DFT results

Ga3AlNAs3 (Pm), -0.5% biaxial strain in the (001) plane | PBEsol | energy difference ΔE with respect to the unstrained lattice: 0.535 meV atom⁻¹ | half-trace of the in-plane stress tensor (compression negative): -0.884 GPa
Ir4Ga3Zn (P4/mmm) | PET-OMat-S (machine-learned potential) | bulk modulus B_0: 210 GPa
SrCuGa3 (No. 107) | rSCAN (remark: doubtful: the cell isn't fully relaxed) | electronic DOS in a window of about ±0.2 eV centered on the Fermi energy: 0.327 states/eV per atom
Sn2SiS3Se3 (No. 156) | r2SCAN+D3(BJ)-ATM | E_f: -0.45 eV per atom